{"formula": "strontium calcium zinc silicide SrCa3ZnSi7", "sg": "P-6m2", "case": "spin-orbit: if heavy", "xc": "r2SCAN meta-GGA", "r2SCAN logarithmically averaged phonon energy ħω_log, with the spin-orbit coupling correction if any [meV]": 11.5, "clean-limit London penetration depth (r2SCAN, with any spin-orbit correction) [nm]": 76, "coherence length ξ of the defect-free superconductor from r2SCAN, with any correction for spin-orbit interaction [nm]": 22, "relative spread of the superconducting gap over the Fermi surface (r2SCAN, with any SOC correction) [%]": 55, "r2SCAN λ⟨ω²⟩ with spin-orbit correction where applied [meV²]": 497}
{"formula": "niobium digermanide (NbGe2)", "sg": "Fddd", "case": "spin-orbit: if heavy", "xc": "r2SCAN meta-GGA", "r2SCAN logarithmically averaged phonon energy ħω_log, with the spin-orbit coupling correction if any [meV]": 17.2, "clean-limit London penetration depth (r2SCAN, with any spin-orbit correction) [nm]": 65, "coherence length ξ of the defect-free superconductor from r2SCAN, with any correction for spin-orbit interaction [nm]": 451, "relative spread of the superconducting gap over the Fermi surface (r2SCAN, with any SOC correction) [%]": 55, "r2SCAN λ⟨ω²⟩ with spin-orbit correction where applied [meV²]": 180}
{"formula": "zirconium niobium nitride ZrNbN", "sg": "P4/mmm", "case": "spin-orbit: if heavy", "xc": "r2SCAN meta-GGA", "r2SCAN logarithmically averaged phonon energy ħω_log, with the spin-orbit coupling correction if any [meV]": 20.0, "clean-limit London penetration depth (r2SCAN, with any spin-orbit correction) [nm]": 48, "coherence length ξ of the defect-free superconductor from r2SCAN, with any correction for spin-orbit interaction [nm]": 94, "relative spread of the superconducting gap over the Fermi surface (r2SCAN, with any SOC correction) [%]": 45, "r2SCAN λ⟨ω²⟩ with spin-orbit correction where applied [meV²]": 484}
{"formula": "BaGeSi", "sg": "I4_1md", "case": "spin-orbit: if heavy", "xc": "r2SCAN meta-GGA", "r2SCAN logarithmically averaged phonon energy ħω_log, with the spin-orbit coupling correction if any [meV]": 13.6, "clean-limit London penetration depth (r2SCAN, with any spin-orbit correction) [nm]": 90, "coherence length ξ of the defect-free superconductor from r2SCAN, with any correction for spin-orbit interaction [nm]": 211, "relative spread of the superconducting gap over the Fermi surface (r2SCAN, with any SOC correction) [%]": 34, "r2SCAN λ⟨ω²⟩ with spin-orbit correction where applied [meV²]": 179, "pair-breaking current density in the absence of defects [MA/cm²]": 6}
{"formula": "molybdenum technetium silicide MoTc4Si3", "sg": "I4/mcm", "case": "spin-orbit: if heavy", "xc": "r2SCAN meta-GGA", "r2SCAN logarithmically averaged phonon energy ħω_log, with the spin-orbit coupling correction if any [meV]": 11.5, "clean-limit London penetration depth (r2SCAN, with any spin-orbit correction) [nm]": 101, "coherence length ξ of the defect-free superconductor from r2SCAN, with any correction for spin-orbit interaction [nm]": 8, "relative spread of the superconducting gap over the Fermi surface (r2SCAN, with any SOC correction) [%]": 40, "r2SCAN λ⟨ω²⟩ with spin-orbit correction where applied [meV²]": 421}
{"formula": "Sc3GaO", "sg": "Pm-3m", "case": "spin-orbit: if heavy", "xc": "r2SCAN meta-GGA", "r2SCAN logarithmically averaged phonon energy ħω_log, with the spin-orbit coupling correction if any [meV]": 24.1, "clean-limit London penetration depth (r2SCAN, with any spin-orbit correction) [nm]": 64, "coherence length ξ of the defect-free superconductor from r2SCAN, with any correction for spin-orbit interaction [nm]": 1426, "r2SCAN λ⟨ω²⟩ with spin-orbit correction where applied [meV²]": 319}
{"formula": "Li3BO", "sg": "R-3m", "case": "spin-orbit: if heavy", "xc": "r2SCAN meta-GGA", "r2SCAN logarithmically averaged phonon energy ħω_log, with the spin-orbit coupling correction if any [meV]": 65.0, "clean-limit London penetration depth (r2SCAN, with any spin-orbit correction) [nm]": 103, "coherence length ξ of the defect-free superconductor from r2SCAN, with any correction for spin-orbit interaction [nm]": 131, "relative spread of the superconducting gap over the Fermi surface (r2SCAN, with any SOC correction) [%]": 172, "r2SCAN λ⟨ω²⟩ with spin-orbit correction where applied [meV²]": 2303}
{"formula": "CdSiTe3", "sg": "P-31m", "case": "spin-orbit: if heavy", "xc": "Eliashberg theory (on r2SCAN's linear response, with PBEsol's spin-orbit correction)", "r2SCAN logarithmically averaged phonon energy ħω_log, with the spin-orbit coupling correction if any [meV]": 6.3, "clean-limit London penetration depth (r2SCAN, with any spin-orbit correction) [nm]": 121, "coherence length ξ of the defect-free superconductor from r2SCAN, with any correction for spin-orbit interaction [nm]": 493, "r2SCAN λ⟨ω²⟩ with spin-orbit correction where applied [meV²]": 101}